Computed values

Compound & Symmetry & Case & Theory & Remark & Result \\
\hline
Ta on Hf's site in a stack of monoclinic HfO2(001) between TaC(001) electrodes & - & 3.3 Å from the electrode's outer plane at interface 1, in the monoclinic HfO2, at a site bonded to 1 C + 5 O, 7.5×10¹³ per cm² & DFT-PBEsol & one site in one model; the defect moves or rebonds away from this site; includes another atom's leaving its site; includes a wider rearrangement of the stack; not checked against measurements & formation energy at the electrode's Fermi level (against bcc Ta and hcp Hf) 1.99 eV \\
gaseous Si(OMe)3(OCH2CF3) & - & name: trimethoxy(2,2,2-trifluoroethoxy)silane & binary-encounter-Bethe (BEB) theory on Hartree-Fock orbitals with an ωB97M-V threshold & not checked against measurements & Maxwellian-averaged ionization rate coefficient at an electron temperature of 2 eV 1.8e-16 m³/s; Maxwellian-averaged ionization rate coefficient at an electron temperature of 3 eV 1.9e-15 m³/s; Maxwellian-averaged ionization rate coefficient at an electron temperature of 5 eV 1.6e-14 m³/s; Maxwellian-averaged ionization rate coefficient at an electron temperature of 10 eV 1.1e-13 m³/s \\
gas-phase reaction GeH3(nPr) → GeH2 + C3H8 & - & - & PBE0-D3(BJ) & the same calculation in ωB97M-V missed its lab check & enthalpy of activation at 298 K (one step) 236.9 kJ/mol; ΔS^‡ for one step at 298 K, 1 bar 10 J/(mol K) \\
process Al(OAc)2(g) + e⁻ → Al(OAc)(g) + OAc⁺(g, rearranged) + 2e⁻ & - & - & PBE0-D3(BJ)//ωB97X-D3(BJ) & not checked against measurements & thermochemical threshold at 0 K 11.68 eV \\
β-Si3N4 & - & Sb on the N site, on the N site with 3 Si neighbours at a mean 1.74 Å, net spin 1 μB at charge +1 and 0 μB at charge 0 & DFT-HSE06 & it has rearranged away from the named sites; one charge is never the lowest (negative U) & mass-weighted displacement ΔQ between charge states +1 and 0 2.42 amu^½ Å; largest shift in atomic position between the relaxed +1 and 0 charge states 0.35 Å \\
ferroelectric orthorhombic ZrO2 & - & interstitial Ar atom & DFT-HSE06 & the guest may have taken a host atom's site & shortest Ar–Zr bond length, q = +2 2.47 Å \\
diamond cubic Si & Fd-3m, #227 & substitutional B neighboring an interstitial Na atom, charge 0, C3v symmetry, atom: the defect's B, with 4 Si and 1 Na as neighbours & DFT-r2SCAN & - & largest eigenvalue of the on-site force-constant matrix (all other atoms held fixed) 16.6 eV/Å²; on-site force constant along the intermediate principal axis (all other atoms fixed) 9.10 eV/Å²; self-force constant along the softest principal axis with the rest of the lattice frozen 8.87 eV/Å² \\
Cr + Mn system (two neutral atoms in free space) & - & lowest electronic state found, head-on collision, by centre-of-mass energy & scalar-relativistic LDA & not checked against measurements & distance of closest approach r0 at E = 1000 eV 0.508 Å; distance of closest approach r0 at E = 3000 eV 0.3451 Å \\
aqueous oxidation of the Si-H bond of Si(OSiH3)(SiH3)2-H (a cluster model of silicon's native oxide) by H2O2 & - & 3 further explicit waters, etchant at 1 mol/L, multistep oxidation & PBE0-D3(BJ)/SMD//B3LYP-D4 & this method missed its lab check & G(reactant complex) − G(separated reactants) at 25 °C 29.8 kJ/mol; G(adduct intermediate) − G(separated reactants) at 25 °C 75.6 kJ/mol; Gibbs free energy change from the separate reactants to transition state 2 (O–H bond formation, Si–H and O–O bond rupture, H transfer) at 25 °C 109.5 kJ/mol; Gibbs free energy change from the separated reactants to the product complex at 25 °C -414.6 kJ/mol \\
dipolar dissociation (DD) channel e⁻ + CHF2OCH3 → F⁻ + [CH3OCHF]⁺ + e⁻ (gas phase) & - & parent molecule: difluoromethyl methyl ether & CCSD(T)//ωB97X-D3(BJ) & not checked against measurements & thermochemical threshold at 0 K 8.79 eV \\
polar o-Hf0.5Zr0.5O2 with 12.5% of the cations replaced by Tb and 3.12% of the O sites left vacant as compensation & - & stress-free, one quasi-random Hf14Zr14Tb4O62 cell & r2SCAN+rVV10 & - & volumetric mass density 8.167 g cm⁻³; effective polar phonon frequency 286 cm⁻¹ \\
CH adsorbed on the Rh(111) surface precovered with 11.9 × 10^14 O atoms/cm² & - & 1.01 nm² cell & rev-vdW-DF2 & - & shortest C-Rh distance (adsorbate C, surface Rh) 1.95 Å; carbon–hydrogen bond length in the adsorbate 1.10 Å \\
gas-phase reaction Ca(mmp)2 → Ca(mmp) + mmp & - & mmp: 1-methoxy-2-methyl-2-propoxo & a collision-limit estimate on ωB97M(2)//PBE0-D3(BJ) & not checked against measurements & upper limit of log10 k∞ (k∞ in s⁻¹) at 200 °C -30.1; upper limit of log10 k∞ (k∞ in s⁻¹) at 300 °C -21.2; upper limit of log10 k∞ (k∞ in s⁻¹) at 400 °C -15.0 \\
thermal ALD of RhAl on Al/Rh-terminated RhAl(110) from Rh(Me-amd)(CO)2, then AlH3(N(CH3)3) & - & doses: 10 Pa for 2 s then 100 Pa for 10 s, with 5 s purges, Me-amd: N,N'-dimethylacetamidinate & a mean-field microkinetic model on rev-vdW-DF2 (worse than guessing on published processes) & this model missed its lab check; growth from the precursor alone may be false; the precursor already loosens a ligand as it lands; the model has no sink for the precursor's carbon, so any that stays limits growth; by-products leave only because the model's crowding weakens their binding; unlimited, CVD-like growth from an endless supply of gas, off the film's composition, with solid C favoured; the co-reactant alone keeps depositing its own metal & net Al growth per cycle at 100 °C 24 atoms/nm²; net Rh growth per cycle at 100 °C 0.83 atoms/nm²; net Al growth per cycle at 200 °C 18000 atoms/nm²; net Rh growth per cycle at 200 °C 200 atoms/nm²; net Al growth per cycle at 300 °C 1.4e+06 atoms/nm²; net Rh growth per cycle at 300 °C 1300 atoms/nm² \\
gas-phase dissociative ionization e⁻ + Ti(NH2)2(NMe2)2 → Ti(NH2)(NMe2)2 + NH2⁺ + 2 e⁻ & - & - & r2SCAN-D4//ωB97X-D3(BJ) & not checked against measurements & thermochemical threshold at 0 K 14.84 eV \\
aqueous half-reaction [Cu(NH3)4(H2O)2]²⁺ + e⁻ ⇌ [Cu(NH3)4]⁺ + 2 H2O & - & - & ωB97M-V/SMD//B3LYP-D4 with no outer waters and a literature proton hydration energy & this method missed its lab check; the method's mean absolute error on like measurements is 0.49 V & standard potential E° vs. SHE 0.18 V \\